DFT results

* LaAlO$_{3}$ (lanthanum aluminate) (space group P6$_{3}$/mmc, #194): HSE06@PBE calculated minimum vertical band gap 5.087 eV [measured: LaAlO3 (perovskite, R-3c): band gap 5.6 eV]
* Pt-In compound PtIn$_{4}$ (space group Im$\bar{3}$m, #229): PBEsol lowest Γ-point phonon frequency excluding acoustic modes (imaginary reported as negative) -37.15 cm-1